Computed values

With r²SCAN+rVV10, we obtain for ZrAtBr3 in Cc, No. 9 a volume of 35.9 Å³/atom.

Calculations on Pd2Pt5Al in Pbam, No. 55 with DFT-r2SCAN yield a unscreened plasma energy of free electrons of 3.66 eV, a least unscreened plasma energy over polarisations of 3.12 eV, a lowest plasmon of 22.40 eV, a plasmonic quality −ε1/ε2 at 633 nm of 0.70, a sunlight absorbed by an opaque piece of 27 % and a daylight through a 10 nm film of 18 %.

With DFT-r2SCAN, we obtain for MgPtSn in Pnma a width of hyperbolic range of 0.00 eV and a mean interband ε2 from 800 to 2500 nm of 41.

With DFT-r2SCAN, we obtain for Ga2GeO4F2 in Pnma an electrons per atom (filled shells, Ga 4s) of 0.5, a band centre from the valence band top (filled shells, Ga 4s) of -6.00 eV, an electrons per atom (filled shells, Ga 4p) of 0.7, a band centre from the valence band top (filled shells, Ga 4p) of -3.88 eV, an electrons per atom (filled shells, Ge 4s) of 0.6 and a band centre from the valence band top (filled shells, Ge 4s) of -7.12 eV.

With DFT-r2SCAN, we obtain for Rb2Mg3ScF12 in R-3m, No. 166 a magnetisation of 0.042 T and a spin polarisation at Fermi level of -100 %.

With r²SCAN shifted to the HSE06 gap, we obtain for Lu4Hf3O12 in P-1, No. 2 an onset of direct absorption at 1 per μm of 6.19 eV, a calculated onset above band gap of 0.06 eV, an onset of direct absorption at 10 per μm of 6.73 eV, a direct absorption at 589 nm of 0.00 per μm and an efficiency of an ideal solar cell 0.5 μm thick by direct absorption of 0.0 %.

Calculations on MgHfF6 in Fm-3m, No. 225 with DFT-r2SCAN yield a shear modulus of 40.8 GPa, a Young's modulus of 105 GPa, a Poisson ratio of 0.29, a density of 4.18 g/cm³, a hydrostatic bulk modulus of 83.0 GPa and a universal anisotropy index of 2.9.

Calculations on K3Y3HfSe8 in R-3m with r²SCAN+rVV10 yield a calculated least direct gap with spin-orbit coupling of 1.72 eV.

With DFT-r2SCAN, we obtain for LiCuP2O6 in C2/c, No. 15 a mean Bader charge (Li) of 0.91 e, a mean Bader charge (Cu) of 0.74 e, a mean Bader charge (P) of 3.87 e and a mean Bader charge (O) of -1.57 e.

With r²SCAN+rVV10, we obtain for CsYbAlSe3 in Cmcm, No. 63 a permittivity at 633 nm (ε1) of 4.8 and a permittivity at 633 nm (ε2) of 1.2.

Calculations on K2LiCu3F12 in C2, No. 5 with DFT-HSE06 yield a calculated band gap of 3.02 eV.

With DFT-r2SCAN, we obtain for Li4NdHo3Se8 in R-3m, No. 166 a distance to the next valence band of 0.04 eV.

With r²SCAN+rVV10, we obtain for C10H14O5 in P-1 a calculated band gap of 3.58 eV.

Calculations on KCaBeCl5 in C2/c, No. 15 with r²SCAN+rVV10 yield a mean electron effective mass of 0.66 m_e.

Calculations on YNi(SO4)(OH)3 in Pnma with r²SCAN+U yield an electrons per atom (filled shells, Y 4d) of 1.1, a band centre from the valence band top (filled shells, Y 4d) of -3.95 eV, an electrons per atom (filled shells, Ni 3d) of 8.2, a band centre from the valence band top (filled shells, Ni 3d) of -2.22 eV, an electrons per atom (filled shells, H 1s) of 0.3 and a band centre from the valence band top (filled shells, H 1s) of -6.11 eV.

Calculations on ScCu2Ge2 in I4/mmm, No. 139 with DFT-r2SCAN yield an electrons per atom (filled shells, Ge 4p) of 3.4 and a band centre from the Fermi level (filled shells, Ge 4p) of -3.88 eV.

With DFT-r2SCAN, we obtain for ZrCoBN in P4/nmm an interband ε2 (3 eV) of 13 and an interband ε2 (5 eV) of 7.2.

Calculations on C24H18N4O6PdS2 in P-1, No. 2 with r²SCAN+rVV10 yield a mean electron effective mass of 8.40 m_e.

Calculations on La3Rh4Sn4 in I-43m, No. 217 with DFT-r2SCAN yield a reflectance (450 nm) of 50 %, a reflectance (550 nm) of 53 %, a reflectance (633 nm) of 51 % and a reflectance (650 nm) of 51 %.

Calculations on MgHfRhIr in F-43m with DFT-r2SCAN yield a reflectance (450 nm) of 36 %, a reflectance (550 nm) of 48 %, a reflectance (633 nm) of 59 % and a reflectance (650 nm) of 62 %.

With DFT-r2SCAN, we obtain for indium oxyhydroxide in Pmn2_1, No. 31 an electron mass (along c) of 0.26 m_e, an electron mass (along a) of 0.26 m_e and an electron mass (along b) of 0.28 m_e.

With DFT-r2SCAN, we obtain for Sr2Pt2Sn in C2/c, No. 15 a permittivity at 633 nm (ε1) of -0.08 and a permittivity at 633 nm (ε2) of 16.

With DFT-HSE06, we obtain for Sr2InAlTe5 in Cmc2_1, No. 36 a calculated band gap of 1.26 eV.

Calculations on FrPbSn in P4/nmm, No. 129 with DFT-r2SCAN yield an electrons per atom (filled shells, Pb 6s) of 1.7, a band centre from the Fermi level (filled shells, Pb 6s) of -8.48 eV, an electrons per atom (filled shells, Pb 6p) of 2.4, a band centre from the Fermi level (filled shells, Pb 6p) of -2.73 eV, an electrons per atom (filled shells, Sn 5s) of 1.6 and a band centre from the Fermi level (filled shells, Sn 5s) of -6.78 eV.